Simulation summary

B-type scandium sesquioxide in #12, (100) face, t_film = 4.3 Å / GGA-PBE (remark: doubtful: it includes the strain energy of another functional's geometry) / surface formation energy 1.2 J m⁻²
rhombohedral AlBAs2 in #160, (11-20) face, t_film = 9.1 Å / HSE / EA 4.3 eV
hexagonal dilithium disulfide (LiS) in #189 / PET-OMat-S (machine-learned potential) / E_f -0.9 eV per atom
Li2ClBr in R-3m / HSE06+D3(BJ) / calculated largest Eg near the Fermi energy 6.275 eV / calculated HOMO-LUMO gap 6.275 eV
NbSi2 in P3212 / TPSS (remark: doubtful: the average over energy may be far from the value at the Fermi level itself, and can even change the other way) / near-Fermi-level density of states (DOS, window half-width ≈ 0.4 eV) 0.319 states/eV per atom
rock-salt ZrN in Fm-3m, neutral Zr vacancy, 32-atom cell, N-rich / MACE-MPA-0 (machine-learned potential) / defect formation enthalpy ΔHf -0.6 eV
NiAs-type CrTe in P63/mmc, (10-10) surface, 7.0 Å film / GGA-PBE (remark: doubtful: it includes the strain energy of another functional's geometry) / surface formation energy 0.4 J m⁻²